Simulation summary

compound; symmetry; functional; result
B2Ba2FeO6; P-1; r2SCAN+U; "rms displacement at 298 K (Ba, a) 0.083 Å; rms displacement at 298 K (Ba, b) 0.080 Å; rms displacement at 298 K (Ba, c) 0.109 Å; rms displacement at 298 K (Fe, a) 0.075 Å; rms displacement at 298 K (Fe, b) 0.091 Å; rms displacement at 298 K (Fe, c) 0.089 Å"
rhombohedral neodymium oxyfluoride; -; r2SCAN meta-GGA; "rms displacement at 298 K (Nd, c) 0.065 Å; rms displacement at 298 K (Nd, perpendicular to c) 0.064 Å; rms displacement at 298 K (O, c) 0.078 Å; rms displacement at 298 K (O, perpendicular to c) 0.075 Å; rms displacement at 298 K (F, c) 0.086 Å; rms displacement at 298 K (F, perpendicular to c) 0.091 Å"
CuC4N2H4Cl2; C2/m; r2SCAN+rVV10; "rms displacement at 298 K (Cl, a) 0.140 Å; rms displacement at 298 K (Cl, b) 0.125 Å; rms displacement at 298 K (Cl, c) 0.139 Å"
Tl4PbI6; Pbam; r2SCAN+rVV10; "rms displacement at 298 K (Tl, a) 0.205 Å; rms displacement at 298 K (Tl, b) 0.189 Å; rms displacement at 298 K (Tl, c) 0.185 Å; rms displacement at 298 K (Pb, a) 0.146 Å; rms displacement at 298 K (Pb, b) 0.164 Å; rms displacement at 298 K (Pb, c) 0.147 Å"
Cl6Cs5Tl; C2/m; r2SCAN+rVV10; "rms displacement at 298 K (Cs, a) 0.193 Å; rms displacement at 298 K (Cs, b) 0.194 Å; rms displacement at 298 K (Cs, c) 0.195 Å; rms displacement at 298 K (Tl, a) 0.196 Å; rms displacement at 298 K (Tl, b) 0.194 Å; rms displacement at 298 K (Tl, c) 0.198 Å"
NiO6RhSr2; I4/m; r2SCAN+U; "rms displacement at 298 K (Sr, c) 0.092 Å; rms displacement at 298 K (Sr, perpendicular to c) 0.088 Å; rms displacement at 298 K (Ni, c) 0.068 Å; rms displacement at 298 K (Ni, perpendicular to c) 0.065 Å; rms displacement at 298 K (Rh, c) 0.060 Å; rms displacement at 298 K (Rh, perpendicular to c) 0.058 Å"
MgIn; P4/mmm; r2SCAN meta-GGA; "rms displacement at 298 K (Mg, c) 0.138 Å; rms displacement at 298 K (Mg, perpendicular to c) 0.130 Å; rms displacement at 298 K (In, c) 0.126 Å; rms displacement at 298 K (In, perpendicular to c) 0.120 Å"
GeNaO4Tb; Pnma; r2SCAN meta-GGA; "rms displacement at 298 K (Na, a) 0.119 Å; rms displacement at 298 K (Na, b) 0.108 Å; rms displacement at 298 K (Na, c) 0.102 Å; rms displacement at 298 K (Tb, a) 0.067 Å; rms displacement at 298 K (Tb, b) 0.070 Å; rms displacement at 298 K (Tb, c) 0.073 Å"
GeO3Sn; R-3; r2SCAN+rVV10; "rms displacement at 298 K (Sn, c) 0.090 Å; rms displacement at 298 K (Sn, perpendicular to c) 0.085 Å; rms displacement at 298 K (Ge, c) 0.102 Å; rms displacement at 298 K (Ge, perpendicular to c) 0.060 Å; rms displacement at 298 K (O, c) 0.109 Å; rms displacement at 298 K (O, perpendicular to c) 0.076 Å"
Rb2As3; Fmmm; r2SCAN+rVV10; "rms displacement at 298 K (Rb, a) 0.171 Å; rms displacement at 298 K (Rb, b) 0.150 Å; rms displacement at 298 K (Rb, c) 0.171 Å; rms displacement at 298 K (As, a) 0.139 Å; rms displacement at 298 K (As, b) 0.217 Å; rms displacement at 298 K (As, c) 0.146 Å"
HO6SrTeV; P2_1/c; r2SCAN meta-GGA; "rms displacement at 298 K (Sr, a) 0.100 Å; rms displacement at 298 K (Sr, b) 0.099 Å; rms displacement at 298 K (Sr, c) 0.102 Å; rms displacement at 298 K (V, a) 0.085 Å; rms displacement at 298 K (V, b) 0.084 Å; rms displacement at 298 K (V, c) 0.103 Å"
Mg2MoN4Zn; I-42m; r2SCAN meta-GGA; "rms displacement at 298 K (N, c) 0.076 Å; rms displacement at 298 K (N, perpendicular to c) 0.073 Å"
YbHCl; P4/nmm; r2SCAN meta-GGA; "rms displacement at 298 K (Yb, c) 0.109 Å; rms displacement at 298 K (Yb, perpendicular to c) 0.084 Å; rms displacement at 298 K (H, c) 0.149 Å; rms displacement at 298 K (H, perpendicular to c) 0.145 Å; rms displacement at 298 K (Cl, c) 0.109 Å; rms displacement at 298 K (Cl, perpendicular to c) 0.097 Å"
KErW2O8; C2/c; r2SCAN meta-GGA; "rms displacement at 298 K (K, a) 0.124 Å; rms displacement at 298 K (K, b) 0.115 Å; rms displacement at 298 K (K, c) 0.126 Å; rms displacement at 298 K (Er, a) 0.084 Å; rms displacement at 298 K (Er, b) 0.063 Å; rms displacement at 298 K (Er, c) 0.068 Å"
CdCeNa2O4; P2/m; r2SCAN meta-GGA; "rms displacement at 298 K (Na, a) 0.118 Å; rms displacement at 298 K (Na, b) 0.129 Å; rms displacement at 298 K (Na, c) 0.105 Å; rms displacement at 298 K (Ce, a) 0.071 Å; rms displacement at 298 K (Ce, b) 0.061 Å; rms displacement at 298 K (Ce, c) 0.080 Å"
Be2CuGaS4; I-42m; r2SCAN meta-GGA; "rms displacement at 298 K (Cu, c) 0.098 Å; rms displacement at 298 K (Cu, perpendicular to c) 0.102 Å; rms displacement at 298 K (Be, c) 0.092 Å; rms displacement at 298 K (Be, perpendicular to c) 0.092 Å; rms displacement at 298 K (Ga, c) 0.077 Å; rms displacement at 298 K (Ga, perpendicular to c) 0.082 Å"